Calculated properties

Calculations on tetragonal moly disilicide (MoSi2) in I4/mmm (Si-rich by 0.2 at.%) with r2SCAN + transition-state theory with r2SCAN vibrations (remark: this method missed its lab check on diffusion in compounds; may not be converged with the cell's size; a lower path may exist) yield a Arrhenius activation energy at 300 °C of the net-transport (not tracer) diffusivity of Si (along c) of 4.87 eV, a log10 of the net-transport (not tracer) diffusivity of Si in cm²/s at 100 °C (along c) of -64.7, a log10 of the net-transport (not tracer) diffusivity of Si in cm²/s at 300 °C (along c) of -41.7, a log10 of the net-transport (not tracer) diffusivity of Si in cm²/s at 400 °C (along c) of -35.3, a prefactor of the net-transport (not tracer) diffusivity of Si (along c) of 10 cm²/s and an activation volume of the net-transport (not tracer) diffusivity of Si (along c) of 1.50 atomic volumes.

Calculations on tetragonal tungsten silicide (WSi2) in I4/mmm (Si-rich by 0.2 at.%) with r2SCAN + transition-state theory with r2SCAN vibrations (remark: this method missed its lab check on diffusion in compounds; may not be converged with the cell's size; a lower path may exist) yield a Arrhenius activation energy at 300 °C of the net-transport (not tracer) diffusivity of Si (along c) of 4.31 eV, a log10 of the net-transport (not tracer) diffusivity of Si in cm²/s at 100 °C (along c) of -57.6, a log10 of the net-transport (not tracer) diffusivity of Si in cm²/s at 300 °C (along c) of -37.3, a log10 of the net-transport (not tracer) diffusivity of Si in cm²/s at 400 °C (along c) of -31.7, a prefactor of the net-transport (not tracer) diffusivity of Si (along c) of 4 cm²/s and an activation volume of the net-transport (not tracer) diffusivity of Si (along c) of 1.52 atomic volumes.